When HgCuAgGeS$_4$ in I$\bar{4}$, tetragonal is calculated with PBEsol+D3 (remark: doubtful: the gap is so narrow that the bands may be crossed or inverted), the calculated minimum vertical band gap is 0.029 eV.

We ran WC on ScPt2Cd in P4/mmm and found that its D(E) averaged from about 0.2 eV below to about 0.2 eV above E$_F$ is 0.288 states/eV per atom and its mean carrier speed at the Fermi energy is 7.561 10⁵ m/s.